Simulation summary

At the DFT (r2SCAN) level, BaIrO4 [P-1, triclinic] shows a cell volume per atom of 16.4 Å^3/atom.